When Cu₈Se₃O (space group F4̄3m, #216) is calculated with r²SCAN0 (remark: doubtful: the cell and its end members may not have kept one structure), the formation energy referenced to the Pn3̄m phases of Cu₂O and Cu₂Se is 88.52 meV per atom.